Simulation summary

A Ga atom (bonded to 4 O and 1 H; to 4 O without the defect; 1.79 Å from the defect) at an O vacancy holding two H (charge 0; as two H on metals; the missing O was bonded to 2 In and 2 Zn; nearest metals Zn at 1.8 Å, Zn at 2.0 Å, In at 2.2 Å, Ga at 3.4 Å and Ga at 3.5 Å) in InGaZnO4 quenched into the amorphous state at 270 K ps⁻¹ was studied in r2SCAN meta-GGA (remark: such values missed their lab check; a learned potential made the glass; includes a lasting rearrangement of the glass), where its C_Q (e²qQ/h) of ⁷¹Ga equals 14.7 MHz and its quadrupole asymmetry parameter η equals 0.87.
A Ga atom (bonded to 4 O; 3.72 Å from the defect) at interstitial H (charge -1; as a hydroxyl; nearest metals Ga at 2.4 Å, Zn at 2.6 Å, In at 2.9 Å, Zn at 3.0 Å and Zn at 3.0 Å) in a-InGaZnO (In:Ga:Zn = 1:3:2) was studied in r2SCAN meta-GGA (remark: such values missed their lab check; a learned potential made the glass; metals trap two of the electrons, and in HSE06 such forms are almost never as stable as charge +1; includes a lasting rearrangement of the glass), where its C_Q (e²qQ/h) of ⁷¹Ga equals 27.4 MHz and its quadrupole asymmetry parameter η equals 0.30.
A Ga atom (with a share of the trapped electrons; neighbours O at 1.90, 1.90, 2.02 and 2.18 Å; nearest metal In at 2.65 Å; 1.71 Å from the defect) at an O vacancy holding one H (charge -1; as H on metal; the missing O was bonded to 1 In and 2 Ga; nearest metals In at 1.5 Å, Ga at 1.7 Å, Ga at 2.7 Å, Ga at 3.5 Å and In at 3.7 Å) in a-InGaO (In:Ga = 1:1) was studied in r2SCAN meta-GGA (remark: such values missed their lab check; a learned potential made the glass; metals trap two of the electrons, and in HSE06 such forms are almost never as stable as charge +1), where its C_Q (e²qQ/h) of ⁷¹Ga equals 12.2 MHz and its quadrupole asymmetry parameter η equals 0.40.
A Ga atom (bonded to 5 O; 2.62 Å from the defect) at interstitial H (charge -1; as a hydroxyl; nearest metals Ga at 2.5 Å, Ga at 2.6 Å, Ga at 2.6 Å, Ga at 2.6 Å and In at 2.6 Å) in a-InGaZnO (In:Ga:Zn = 1:2:1) was studied in r2SCAN meta-GGA (remark: such values missed their lab check; a learned potential made the glass; metals trap two of the electrons, and in HSE06 such forms are almost never as stable as charge +1), where its C_Q (e²qQ/h) of ⁷¹Ga equals 19.3 MHz and its quadrupole asymmetry parameter η equals 0.12.
Within LAK on r2SCAN geometries, a Ga atom (bonded to 4 O; to 5 O without the defect; 3.89 Å from the defect) at an O vacancy (charge +2; the missing O was bonded to 2 In, 1 Ga and 1 Zn; nearest metals Zn at 1.9 Å, Ga at 2.0 Å, In at 2.4 Å, In at 2.6 Å and Ga at 3.3 Å) in a-InGaZnO (In:Ga:Zn = 2:1:2) (remark: such values missed their lab check; a learned potential made the glass) is found to have a C_Q (e²qQ/h) of ⁷¹Ga of -21.7 MHz.
A Ga atom (bonded to 4 O; 2.43 Å from the defect) at interstitial H (charge +1; as a hydroxyl; nearest metals Ga at 2.4 Å, Ga at 2.6 Å, In at 2.7 Å, Ga at 2.9 Å and Ga at 3.6 Å) in amorphous In-Ga oxide (In:Ga = 1:5) was studied in HSE06 on r2SCAN geometries (remark: such values missed their lab check; a learned potential made the glass), where its C_Q (e²qQ/h) of ⁷¹Ga equals -22.5 MHz.
A Ga atom (bonded to 4 O; 2.43 Å from the defect) at interstitial H (charge +1; as a hydroxyl; nearest metals Zn at 2.3 Å, Ga at 2.4 Å, Zn at 2.9 Å, Zn at 3.0 Å and In at 3.0 Å) in amorphous In-Ga-Zn oxide (In:Ga:Zn = 2:1:1) was studied in LAK on r2SCAN geometries (remark: such values missed their lab check; a learned potential made the glass; the structure isn't a minimum in HSE06; the sign means little, as η is near 1), where its C_Q (e²qQ/h) of ⁷¹Ga equals -10.2 MHz.
A Ga atom (bonded to 4 O; 3.71 Å from the defect) at interstitial H (charge -1; as H on metal; nearest metals In at 1.8 Å, Ga at 1.9 Å, Ga at 3.2 Å, In at 3.3 Å and Ga at 3.7 Å) in a-InGaO (In:Ga = 1:2) was studied in r2SCAN meta-GGA (remark: such values missed their lab check; a learned potential made the glass; usually not the lowest form at this charge), where its C_Q (e²qQ/h) of ⁷¹Ga equals 20.7 MHz and its quadrupole asymmetry parameter η equals 0.86.
Within HSE06 on r2SCAN geometries, a Ga atom (bonded to 4 O; 3.66 Å from the defect) at an O vacancy (charge 0; the missing O was bonded to 3 Ga; nearest metals Ga at 1.6 Å, Ga at 1.6 Å, Ga at 2.3 Å, Ga at 3.3 Å and Ga at 3.7 Å) in amorphous Ga-Zn oxide (Ga:Zn = 5:1) (remark: such values missed their lab check; a learned potential made the glass; the sign means little, as η is near 1) is found to have a C_Q (e²qQ/h) of ⁷¹Ga of -16.7 MHz.
A Ga atom (neighbours O at 1.84, 1.87 and 1.94 Å; H at 1.61 Å; nearest metal Ga at 2.96 Å; 1.61 Å from the defect) at an O vacancy holding one H (charge +1; as H on metal; the missing O was bonded to 1 In and 2 Ga; nearest metals Ga at 1.7 Å, In at 2.0 Å, Ga at 2.8 Å, Ga at 2.9 Å and Ga at 3.3 Å) in a-InGaZnO (In:Ga:Zn = 2:3:1) was studied in LAK on r2SCAN geometries (remark: such values missed their lab check; a learned potential made the glass; the sign means little, as η is near 1), where its C_Q (e²qQ/h) of ⁷¹Ga equals -14.5 MHz and its quadrupole asymmetry parameter η equals 0.99.
A Ga atom (with a share of the trapped electrons; neighbours O at 1.81 and 1.87 Å; nearest metal In at 2.80 Å; 2.3 Å from the defect) at an O vacancy holding one H (charge -1; as H on metal; the missing O was bonded to 1 In, 1 Ga and 2 Zn; nearest metals Zn at 2.0 Å, In at 2.1 Å, Zn at 2.3 Å, Ga at 2.4 Å and Zn at 2.9 Å) in a-InGaZnO (In:Ga:Zn = 5:1:6) was studied in LAK on r2SCAN geometries (remark: such values missed their lab check; a learned potential made the glass; it may ionize in a larger cell; metals trap two of the electrons, and in HSE06 such forms are almost never as stable as charge +1), where its C_Q (e²qQ/h) of ⁷¹Ga equals 50.4 MHz and its quadrupole asymmetry parameter η equals 0.34.
A Ga atom (bonded to 4 O; 2.77 Å from the defect) at interstitial H (charge -1; as a hydroxyl; nearest metals In at 2.5 Å, In at 2.7 Å, Ga at 2.8 Å, In at 2.8 Å and In at 2.9 Å) in amorphous In-Ga-Zn oxide (In:Ga:Zn = 2:2:1) was studied in r2SCAN meta-GGA (remark: such values missed their lab check; a learned potential made the glass; metals trap two of the electrons, and in HSE06 such forms are almost never as stable as charge +1), where its C_Q (e²qQ/h) of ⁷¹Ga equals -17.9 MHz and its quadrupole asymmetry parameter η equals 0.33.
Within LAK on r2SCAN geometries, a Ga atom (bonded to 4 O; 3.63 Å from the defect) at an O vacancy holding one H (charge +1; as H on metal; the missing O was bonded to 2 Ga and 2 Zn; nearest metals Ga at 1.7 Å, Zn at 2.5 Å, Zn at 2.7 Å, Zn at 3.4 Å and Ga at 3.6 Å) in a-GaZnO (Ga:Zn = 1:2) (remark: such values missed their lab check; a learned potential made the glass; includes a lasting rearrangement of the glass) is found to have a C_Q (e²qQ/h) of ⁷¹Ga of 19.1 MHz.
Within r2SCAN with semicore states, a Ga atom (bonded to 4 O at 1.83 to 1.85 Å) in amorphous Ga-Zn oxide (Ga:Zn = 2:1) (defect-free, quenched sample 1) (remark: such values missed their lab check; a learned potential made the glass) is found to have a C_Q (e²qQ/h) of ⁷¹Ga of -11.9 MHz.
A Ga atom (bonded to 4 O at 1.83 to 1.88 Å) in a-InGaZnO (In:Ga:Zn = 1:1:4) (defect-free, quenched sample 4) was studied in HSE06 on r2SCAN geometries (remark: such values missed their lab check; a learned potential made the glass), where its C_Q (e²qQ/h) of ⁷¹Ga equals -16.5 MHz.
Within r2SCAN meta-GGA, a Ga atom (bonded to 5 O; 3.80 Å from the defect) at an O vacancy (charge +2; the missing O was bonded to 3 Ga; nearest metals Ga at 2.3 Å, Ga at 2.4 Å, Ga at 2.7 Å, Ga at 3.0 Å and Ga at 3.3 Å) in Ga2O3 in the amorphous state (remark: such values missed their lab check; a learned potential made the glass) is found to have a C_Q (e²qQ/h) of ⁷¹Ga of -17.9 MHz and a quadrupole asymmetry parameter η of 0.56.